Formula	Symmetry	Case	Method	Remark	Result	experiment
NaCl-type HfC	-	niobium dopant on a hafnium site (Nb(Hf)), dopant: Nb, 25%	DFT (PBE)	doubtful	electronic density of states near the Fermi level (within about 0.4 eV) 0.211 states/eV per atom	-
BaSi₂	P6/mmm, no. 191	arsenic dopant on a silicon site (As(Si)), substitution level 1/24	r2SCAN meta-GGA	-	electronic density of states near the Fermi level (within about 0.4 eV) 0.490 states/eV per atom	-
θ-TaN	P6̄m2, no. 187	neutral tantalum vacancy (V(Ta)), supercell of 36 atoms	DFT-LDA	-	electronic density of states near the Fermi level (within about 0.4 eV) 0.194 states/eV per atom	-
ordered Ta₀.₂Nb₀.₈N	P6̄m2, no. 187	-	MS2	-	electronic density of states near the Fermi level (within about 0.4 eV) 0.091 states/eV per atom	-
WVS4	P-6m2	Ga substituting for V, 1 in 4	DFT (PBE)	-	electronic density of states near the Fermi level (within about 0.4 eV) 0.341 states/eV per atom; spin polarisation near the Fermi level 16.90 %; cell spin magnetic moment 2.762 Bohr magnetons; largest atomic spin magnetic moment 1.069 Bohr magnetons	-
PtNiGe	Pmmn	Cu substituting for Ni, 25% Cu	DFT (PBEsol)	-	electronic density of states near the Fermi level (within about 0.4 eV) 0.431 states/eV per atom	-
TaWN₂	Pmm2, no. 25	-	r2SCAN meta-GGA	-	electronic density of states near the Fermi level (within about 0.4 eV) 0.368 states/eV per atom	-
tetragonal WSi2	I4/mmm	under -2.4% of biaxial strain in the (001) plane	RPBE	-	electronic density of states near the Fermi level (within about 0.4 eV) 0.143 states/eV per atom	-
Pt2Ni2GeSi3	Pm	-	r2SCAN+rVV10	-	electronic density of states near the Fermi level (within about 0.4 eV) 0.235 states/eV per atom	-
MoNi	P4/mmm	under +1.6% of biaxial strain in the (001) plane	DFT (PBEsol)	-	electronic density of states near the Fermi level (within about 0.4 eV) 1.011 states/eV per atom	-
Ta₂WTiSi₄	Pmm2, no. 25	neutral tantalum vacancy (V(Ta)) (next to 6 Si, 2 Ta and 4 W), supercell of 32 atoms	r2SCAN+rVV10	-	electronic density of states near the Fermi level (within about 0.4 eV) 0.499 states/eV per atom	-
half-Heusler LuPtBi	-	neutral antisite bismuth on the platinum sublattice (Bi(Pt)), supercell of 24 atoms	DFT-LDA	doubtful	electronic density of states near the Fermi level (within about 0.4 eV) 0.386 states/eV per atom	-
Hf₄CN₃	Cmmm, no. 65	-	r2SCAN meta-GGA	-	electronic density of states near the Fermi level (within about 0.4 eV) 0.238 states/eV per atom	-
GeSiCSn	Pm, no. 6	-	DFT (PBE)	-	electronic density of states near the Fermi level (within about 0.4 eV) 0.110 states/eV per atom	-
YRh₂	Fd3̄m, no. 227	-	r2SCAN meta-GGA	doubtful: the average over energy may be far from the value at the Fermi level itself, and can even change the other way	electronic density of states near the Fermi level (within about 0.4 eV) 0.640 states/eV per atom	-
CoPtSi₂	Pmn2₁, no. 31	silver dopant on a platinum site (Ag(Pt)), substitution level 1/8	DFT (PBE)	-	electronic density of states near the Fermi level (within about 0.4 eV) 0.268 states/eV per atom	-
ordered W₀.₇₅Mo₀.₂₅Si₂	Pmmm, no. 47	-	DFT (PBE)	-	electronic density of states near the Fermi level (within about 0.4 eV) 0.136 states/eV per atom	-
Ag	-	gold on a lattice site (Au(Ag)), dopant: Au, 12.5%	DFT (PBE)	doubtful: the k-mesh, or the interpolation on it, may be too coarse	electronic density of states near the Fermi level (within about 0.4 eV) 0.296 states/eV per atom	-
MnPtSb	F-43m	-	DFT (PBEsol)	-	electronic density of states near the Fermi level (within about 0.4 eV) 0.292 states/eV per atom; spin polarisation near the Fermi level 74.71 %; largest atomic spin magnetic moment 3.796 Bohr magnetons	ordered moment = 4.02 μB (half-Heusler, for Mn, spin moment only, XMCD sum rules)
WSiGe	Cmmm, no. 65	tin dopant on a germanium site (Sn(Ge)), dopant: Sn, 8.33%	DFT (PBE)	-	electronic density of states near the Fermi level (within about 0.4 eV) 0.196 states/eV per atom	-
In₂MnFeO₆	P6̄m2, no. 187	neutral indium vacancy (V(In)), supercell of 30 atoms	DFT-LDA	-	electronic density of states near the Fermi level (within about 0.4 eV) 0.256 states/eV per atom; spin polarisation near the Fermi level 21.22 %; cell spin magnetic moment 21.97 Bohr magnetons; largest atomic spin magnetic moment 3.556 Bohr magnetons	-
RuCuAl₄	R3̄m, no. 166	zinc dopant on a copper site (Zn(Cu)), dopant: Zn, 14.3%	DFT (PBE)	-	electronic density of states near the Fermi level (within about 0.4 eV) 0.399 states/eV per atom	-
LiRuGa₄	P4/mmm, no. 123	neutral lithium vacancy (V(Li)), supercell of 24 atoms	DFT (PBE)	-	electronic density of states near the Fermi level (within about 0.4 eV) 0.396 states/eV per atom	-
CuGaS₂	Pmn2₁, no. 31	-	r2SCAN+SOC	-	electronic density of states near the Fermi level (within about 0.4 eV) 0.030 states/eV per atom	-